Computed values

crystal, symmetry, functional, remark, ΔE_mix vs. R3c ZnHfO3 and R3c ZnHfS3 [meV/atom]
Hf2Zn2S5O, No. 1, MACE-MPA-0 (machine-learned potential), doubtful, -15.31